{"compound": "gas-phase dissociative ionization e⁻ + Sc(NEtMe)2(OH) → Sc(NEtMe)2⁺ (rearranged) + OH + 2 e⁻", "method": "ωB97M-V//ωB97X-D3(BJ)", "remark": "not checked against measurements", "thermodynamic energy threshold E_thr at 0 K [eV]": 10.38}
{"compound": "aluminum nitride", "system": "arsenic on the aluminum site (AsAl), net charge: -1, unpaired electrons: 1", "method": "HSE06 (partly with r2SCAN force constants) + T-matrix", "remark": "not checked against measurements; the defect's scattering is probably a little low; a charged defect's resonance can depend on the cell's size; leaves out scattering by the defect's spin or reorientation; from a small supercell, whose images affect the defect strongly", "lowest phonon resonance frequency (sharp or broad resonance) in the scattering phase shifts [THz]": 3.1}
{"compound": "a Ga vacancy near the interface of Al2O3 on As-terminated In0.5Ga0.5As(001)", "system": "8.3 Å into the In0.5Ga0.5As from interface 1, the upper As-terminated (001) face of In0.5Ga0.5As against Al2O3, at a site bonded to 4 As", "method": "DFT-r2SCAN", "remark": "one site in one model; one charge is only metastable; the defect moves or rebonds away from this site; not converged with the cell's size; the same calculation in HSE06 missed its lab check", "thermodynamic charge transition level ε(+1/0) referenced to the In0.5Ga0.5As valence band maximum [eV]": 0.61, "thermodynamic charge transition level ε(+1/-3) referenced to the In0.5Ga0.5As valence band maximum [eV]": 0.32}
{"compound": "(100) surface of TiN, initially bare, with 8.4 oxygen atoms added per square nanometer", "system": "recoil ejection of TiO4 from the surface, single trajectory, E_recoil = 29.64 eV, TiO4 with its bridging ligands kicked collectively along the outward normal, 1 Ti–N + 4 O–Ti bonds to the surface, Ti depth 0.25 Å below the top atom, cell area 0.71 nm², 0 K", "method": "r2SCAN molecular dynamics", "atomic-sphere magnetic moment of the TiO4 group at t = 7.59 fs [μB]": 0.00, "atomic-sphere magnetic moment of the TiO4 group at t = 16.56 fs [μB]": 0.88, "atomic-sphere magnetic moment of the TiO4 group at t = 26.88 fs [μB]": 1.15, "atomic-sphere magnetic moment of the TiO4 group at t = 39.61 fs [μB]": 1.65, "atomic-sphere magnetic moment of the TiO4 group at t = 58.99 fs [μB]": 0.88, "atomic-sphere magnetic moment of the TiO4 group at t = 81.07 fs [μB]": 0.48}